With ωB97X-D3(BJ), we obtain for gaseous Sb(CF3)⁻ (doublet, anion of: (trifluoromethyl)antimony) a Sb–C separation of 2.216 Å.
With PBE0-D3(BJ), we obtain for gaseous SbEt2 a R(Sb-C), central atom-ligand of 2.174 Å, an IAO partial charge of the central Sb atom of 0.42 e and a central-atom Sb charge from Bader charge analysis of 0.66 e.
Calculations on gaseous SbEt2⁻ (singlet, anion of: diethylantimony) with ωB97X-D3(BJ) yield a center–ligand internuclear distance R(Sb–C) of 2.195 Å and a C-Sb-C bond angle of 93 deg.
Calculations on gaseous Sb(vinyl)3 with PBE0-D3(BJ) yield a R(Sb-C), central atom-ligand of 2.136 Å, an IAO partial charge of the central Sb atom of 0.75 e and a central-atom Sb charge from Bader charge analysis of 1.16 e.
With ωB97X-D3(BJ), we obtain for gaseous SbEtCl2⁺ (doublet, cation of: dichloro(ethyl)antimony) a center–ligand internuclear distance R(Sb–C) of 2.228 Å, a center–ligand internuclear distance R(Sb–Cl) of 2.260 Å, a narrowest C–Sb–Cl angle of 104 deg, a max. bond angle C-Sb-Cl of 105 deg and a Cl-Sb-Cl bond angle of 102 deg.
Calculations on gaseous SbMe⁻ (doublet, anion of: methylantimony) with ωB97X-D3(BJ) yield a Sb–C separation of 2.209 Å.
Calculations on gaseous SbPh3 with PBE0-D3(BJ) yield a R(Sb-C), central atom-ligand of 2.146 Å, an IAO partial charge of the central Sb atom of 0.72 e and a central-atom Sb charge from Bader charge analysis of 1.14 e.